DFT results

Crystal; Space group; Case; Method; Largest shift of a host atom [Å]
β-tin Si; I41/amd; neutral O_i defect, supercell of 32 atoms; GGA-PBEsol; 0.460
hcp Hf; P63/mmc; neutral H interstitial, 36-atom cell; GGA-PBE; 0.076
cristobalite-type BAsO4; I-4; neutral O vacancy, 30-atom cell; GGA-PBE; 0.463
Cr2 Ge1 Si1 Te6; R3; neutral Te_i defect, supercell of 30 atoms; rVV10; 1.241
Bi2 Sb2 Se3 Te3; Cm; neutral O_i defect, supercell of 30 atoms; PBE+D3(BJ); 0.521
sodium thallium oxide (NaTlO2); R-3m; neutral Cu_i defect, supercell of 28 atoms; r²SCAN; 0.689
ordered Sn0.25Ge0.75; P63mc; neutral Sn_i defect, supercell of 32 atoms; GGA-PBE; 2.577
NaOH; Pbcm; neutral H interstitial, 24-atom cell; GGA-PBEsol; 1.384
Ge1 N8 Si3 Sn2; Pm; neutral H_i defect, supercell of 28 atoms; r²SCAN; 0.521
Fe; I4/mmm; neutral C_i defect, supercell of 32 atoms; GGA-PBE; 0.136
In3Ga3PAs5; P3m1; neutral As interstitial, 36-atom cell; GGA-PBE; 1.296
ordered CdS0.1Se0.9; P1; neutral Se_i defect, supercell of 40 atoms; GGA-PBEsol; 1.293